Computed values

HISS gives a (101) slab of MgSc<sub>3</sub>Au<sub>2</sub> in P4/mmm (13.0 Å thin film) an electronic DOS in a window of about ±0.2 eV centered on the Fermi energy of 0.653 states/eV per atom. DFT-HSE06 gives a (100) slab of Hf<sub>2</sub>Ni<sub>2</sub>Sn in P4<sub>2</sub>/mnm (3.5 Å thin film) a work function φ of 3.87 eV.